Calculated properties

SiGe (#44) by GFN1-xTB (tight binding) → minimum optical phonon frequency ω_min at the Γ point (imaginary modes negative) 81.95 1/cm
TiNbN2 (P4/mmm) by PET-OMAD-S (machine-learned potential) → formation energy from the elements -1.56 eV/atom